Simulation summary

- AlIn2O6Sc (R3): SevenNet-l3i5 (machine-learned potential) ΔHf -2.36 eV per atom
- AgLi2Sb (Cmcm): MACE-MPA-0 (machine-learned potential) ΔHf -0.40 eV per atom
- YAu2Cd (Fm-3m): DFT-PBEsol ΔHf -0.68 eV per atom
- CoSi (P63/mmc): DFT-PBE ΔHf 0.11 eV per atom [measured: CoSi (P213): formation enthalpy = -100 kJ/mol (298 K)]
- Sn3N4 (I-43d): DFT-PBE ΔHf 0.35 eV per atom
- HfNiRuSi2 (I-4m2): DFT-PBEsol (remark: doubtful: it includes the strain energy of another functional's geometry) ΔHf -0.76 eV per atom
- Pt4Zn3Ge3 (P2/m): PET-OMAD-S (machine-learned potential) ΔHf -0.41 eV per atom
- Co3Rh (Cmmm): revPBE (remark: doubtful: it includes the strain energy of another functional's geometry) ΔHf 0.05 eV per atom
- YSc4GaN6 (C2): DFT-r2SCAN ΔHf -1.74 eV per atom
- AlAsPSb (Pmm2): DFT-PBEsol ΔHf -0.05 eV per atom
- ordered Mo2Se0.5S0.5 (P-3m1): rev-vdW-DF2 ΔHf 0.07 eV per atom
- Al2Au2Se3Te (C2): DFT-PBE ΔHf -0.44 eV per atom